Calculations on the reaction O-AlMeCl* + H2O → O-AlCl(OH)* + CH4 (co-reactant's ligand exchange; following O-H* + AlMe2Cl → O-AlMeCl* + CH4; the grafted Al is bonded to one O and one OH of the surface) on HfO2 (amorphous, OH coverage 6.7 nm⁻²) (1.19 nm² cell) with RPBE//r2SCAN+rVV10 (remark: not checked against measurements; one patch of a glass that a learned potential made) yield an adsorption energy before reaction (negative if bound) of -0.15 eV, a reaction energy (from the separated reactants to the separated products) of -1.25 eV, a reaction energy (from the separated reactants to the adsorbed products, before desorption) of -1.13 eV and a desorption energy of the gaseous product of -0.13 eV. Calculations on wz-GaN:Be,Si with 4.17% Be and 4.17% Si as percentages of all cation sites (stress-free, one quasi-random Ga44Be2Si2N48 cell, single domain) with r²SCAN (remark: not checked against measurements) yield an elastic constant C11 of 367 GPa, an elastic constant C12 of 131 GPa, an elastic constant C13 of 94 GPa, an elastic constant C33 of 403 GPa and an elastic constant C44 of 100 GPa.